amorphous ZrO2 on amorphous Al2O3, Zr atom (bonded to 5 O at 2.00 to 2.13 Å; 2.4 Å from the defect's centre; 0.4 Å into the amorphous ZrO2 from the interface) at an O vacancy (charge 0; 2.0 Å into the amorphous Al2O3 from the interface) in a stack; r2SCAN ΔSCF on HSE06 geometries (remark: atoms' shifts narrowly missed their lab check; one small model of the interface); core-level Zr 3d binding-energy shift (relative to the same atom without the defect): -0.42 eV